Computed values

According to MACE-MPA-0 (machine-learned potential), Sr$_{4}$Bi$_{2}$O (space group I4/mmm, tetragonal) has a polycrystalline shear modulus in the Voigt-Reuss-Hill approximation of 25.76 GPa, an E$_{Hill}$ of 63.66 GPa, an elastic stiffness coefficient c$_{11}$ of 79.18 GPa, an elastic stiffness coefficient c$_{12}$ of 20.75 GPa, an elastic stiffness coefficient c$_{13}$ of 21.24 GPa and an elastic stiffness coefficient c$_{33}$ of 76.67 GPa.
According to PET-OMat-S (machine-learned potential), Ga$_{5}$AlP$_{4}$As$_{2}$ (space group P3m1, trigonal) has a polycrystalline shear modulus in the Voigt-Reuss-Hill approximation of 40.43 GPa, an E$_{Hill}$ of 99.92 GPa, an elastic stiffness coefficient c$_{11}$ of 120.7 GPa, an elastic stiffness coefficient c$_{12}$ of 35.06 GPa, an elastic stiffness coefficient c$_{13}$ of 27.93 GPa and an elastic stiffness coefficient c$_{33}$ of 144.8 GPa.
At the DFT (PBEsol) level, MgZnSe$_{2}$ (space group P4/mmm, tetragonal) shows a polycrystalline shear modulus in the Voigt-Reuss-Hill approximation of 44.46 GPa, an E$_{Hill}$ of 110.5 GPa, an elastic stiffness coefficient c$_{11}$ of 132.1 GPa, an elastic stiffness coefficient c$_{12}$ of 48.30 GPa, an elastic stiffness coefficient c$_{13}$ of 36.88 GPa and an elastic stiffness coefficient c$_{33}$ of 135.5 GPa.
At the SevenNet-l3i5 (machine-learned potential) level, Pd$_{4}$GeSi$_{3}$ (space group Pm, monoclinic) shows a polycrystalline shear modulus in the Voigt-Reuss-Hill approximation of 32.35 GPa and an E$_{Hill}$ of 90.36 GPa.
At the PET-OMat-S+D3(BJ) (machine-learned potential) level, Cs$_{3}$La$_{3}$Si$_{2}$Br$_{4}$ (space group Cc, monoclinic) shows a polycrystalline shear modulus in the Voigt-Reuss-Hill approximation of 7.23 GPa and an E$_{Hill}$ of 19.25 GPa.
At the DFT (PBE) level, In3GaSb4 (space group P-43m) (remark: doubtful) shows a polycrystalline shear modulus in the Voigt-Reuss-Hill approximation of 14.84 GPa, an E$_{Hill}$ of 39.42 GPa, an elastic stiffness coefficient c$_{11}$ of 53.47 GPa, an elastic stiffness coefficient c$_{12}$ of 30.78 GPa, an elastic stiffness coefficient c$_{44}$ of 17.75 GPa and a Poisson's ratio (Hill) of 0.329.
According to PET-MAD-S 1.6 (machine-learned potential), LiBeSb (space group P63/mmc) has a polycrystalline shear modulus in the Voigt-Reuss-Hill approximation of 25.66 GPa, an E$_{Hill}$ of 63.70 GPa, an elastic stiffness coefficient c$_{11}$ of 143.4 GPa, an elastic stiffness coefficient c$_{12}$ of 43.10 GPa, an elastic stiffness coefficient c$_{13}$ of 5.96 GPa and an elastic stiffness coefficient c$_{33}$ of 45.03 GPa.
At the PET-OMat-S (machine-learned potential) level, ThAs2 (space group P4/nmm) shows a polycrystalline shear modulus in the Voigt-Reuss-Hill approximation of 37.01 GPa, an E$_{Hill}$ of 97.66 GPa, an elastic stiffness coefficient c$_{11}$ of 155.1 GPa, an elastic stiffness coefficient c$_{12}$ of 71.31 GPa, an elastic stiffness coefficient c$_{13}$ of 63.80 GPa and an elastic stiffness coefficient c$_{33}$ of 114.1 GPa.
According to DFT-LDA, 2H-Si has a polycrystalline shear modulus in the Voigt-Reuss-Hill approximation of 64.72 GPa, an E$_{Hill}$ of 158.8 GPa, an elastic stiffness coefficient c$_{11}$ of 194.8 GPa, an elastic stiffness coefficient c$_{12}$ of 54.44 GPa and an elastic stiffness coefficient c$_{13}$ of 37.60 GPa. Experiment gives Si (Fd-3m) a shear modulus of 63.7 GPa (300 K, sqrt(C44(C11-C12)/2) from single-crystal constants). Experiment gives Si (phase not stated) a Young's modulus of 164 GPa (polycrystal, indentation modulus, as-grown fluidized-bed granules, nanoindentation).
According to DFT (PBEsol), B$_{3}$AlP$_{4}$ (space group P$\bar{4}$m2, tetragonal) has a polycrystalline shear modulus in the Voigt-Reuss-Hill approximation of 104.9 GPa, an E$_{Hill}$ of 251.9 GPa, an elastic stiffness coefficient c$_{11}$ of 300.1 GPa, an elastic stiffness coefficient c$_{12}$ of 31.34 GPa and an elastic stiffness coefficient c$_{13}$ of 77.84 GPa.
At the PET-OMat-S (machine-learned potential) level, Pd$_{2}$PSb$_{2}$Cl (space group P2$_{1}$, monoclinic) shows a polycrystalline shear modulus in the Voigt-Reuss-Hill approximation of 19.78 GPa, an E$_{Hill}$ of 54.54 GPa, a Poisson's ratio (Hill) of 0.379, a speed of sound (longitudinal, polycrystalline) of 3.840 km s⁻¹, a transverse acoustic velocity v$_{T}$ in polycrystalline form of 1.697 km s⁻¹ and a Debye temperature derived from elastic moduli of 206.5 K.
At the SevenNet-0 (machine-learned potential) level, AlZrTaC$_{3}$ (space group C2/m, monoclinic) shows a polycrystalline shear modulus in the Voigt-Reuss-Hill approximation of 132.3 GPa, an E$_{Hill}$ of 334.4 GPa, a frequency of the highest optical mode at Γ in the computed cell of 732.1 cm⁻¹ and an energy per atom referenced to the Imm2 atomic arrangement of -15.48 meV/atom.
At the PBE+D3(BJ) level, AgBr (space group F$\bar{4}$3m, cubic) shows a polycrystalline shear modulus in the Voigt-Reuss-Hill approximation of 1.82 GPa, an E$_{Hill}$ of 5.35 GPa, an elastic stiffness coefficient c$_{11}$ of 32.83 GPa, an elastic stiffness coefficient c$_{12}$ of 31.50 GPa and an elastic stiffness coefficient c$_{44}$ of 3.46 GPa. Measurements on AgBr (Fm-3m) find a Young's modulus of 24.7 GPa. Measurements on AgBr (rock salt, Fm-3m) find a shear modulus of 8.78 GPa (single crystal, 300 K, Hill average of measured single-crystal constants, ultrasonic pulse).
According to MACE-MPA-0 (machine-learned potential), Ti$_{2}$CoNiSi$_{2}$ (space group Amm2, orthorhombic) has a polycrystalline shear modulus in the Voigt-Reuss-Hill approximation of 82.23 GPa and an E$_{Hill}$ of 214.3 GPa.
According to PET-OMAD-S (machine-learned potential), YSc5N6 (space group P-3m1) has a polycrystalline shear modulus in the Voigt-Reuss-Hill approximation of 156.2 GPa, an E$_{Hill}$ of 369.9 GPa, an elastic stiffness coefficient c$_{11}$ of 400.4 GPa, an elastic stiffness coefficient c$_{12}$ of 93.43 GPa, an elastic stiffness coefficient c$_{13}$ of 88.80 GPa and an elastic stiffness coefficient c$_{33}$ of 410.6 GPa.
At the DFT (PBEsol) level, cubic PbTiO$_{3}$ (space group Pm$\bar{3}$m, cubic) shows a polycrystalline shear modulus in the Voigt-Reuss-Hill approximation of 98.79 GPa, an E$_{Hill}$ of 252.8 GPa, an elastic stiffness coefficient c$_{11}$ of 321.4 GPa, an elastic stiffness coefficient c$_{12}$ of 126.2 GPa and an elastic stiffness coefficient c$_{44}$ of 99.60 GPa. Measurements on PbTiO3 (Pm-3m) find a C11 of 234 GPa (cubic paraelectric, 783 K) and a C44 of 62 GPa (cubic paraelectric, 783 K). Measurements on PbTiO3 (P4mm) find a Young's modulus of 81 GPa (298 K).